According to r2SCAN meta-GGA, trigonal HgMnTeO6 in P312, no. 149 has a G-modulus of 37 GPa and a Young's modulus of 101 GPa.
At the r²SCAN+U level, CuMo2O7 in P-1 shows a G-modulus of 25 GPa and a Young's modulus of 65 GPa.
At the r²SCAN+rVV10 level, tetragonal Cu3FeS4 in I-42m, no. 121 shows a G-modulus of 21 GPa and a Young's modulus of 58 GPa.
According to r2SCAN meta-GGA, tetragonal CoCu10Si in I4/mmm, no. 139 has a G-modulus of 61 GPa and a Young's modulus of 163 GPa.